First-principles data

Calculations on the point defect Cl_{F} in calcium silver fluoride CaAgF4 in I4/mcm, tetragonal (1 out of 16) with AM05 (remark: doubtful: the average over energy may be far from the value at the Fermi level itself, and can even change the other way) yield a D(E) averaged from about 0.4 eV below to about 0.4 eV above EF of 0.444 states/eV per atom.

With r2SCAN+D3(BJ), we obtain for the zirconium titanium selenide ZrTiSe4 in P2/m, monoclinic a D(E) averaged from about 0.4 eV below to about 0.4 eV above EF of 0.178 states/eV per atom.